neutral Co atom interacting with a neutral Cs atom in vacuum, lowest electronic state found, unrestricted calculation by scalar-relativistic MP2 (remark: unlike r2SCAN's) → number of excess majority-spin electrons at a distance of 0.5 Å 2, number of excess majority-spin electrons at a distance of 0.6 Å 0.00
F_Ni defect at a site 4.0 Å under the (111) surface of ferromagnetically ordered Ni by RPBE on rescaled rev-vdW-DF2 geometries (remark: the same calculation in rev-vdW-DF2 missed its lab check on pure metals) → formation energy of substitutional F on the Ni site, with μ_F from gas-phase HF − ½ H2 and μ_Ni from ferromagnetic bulk Ni 3.27 eV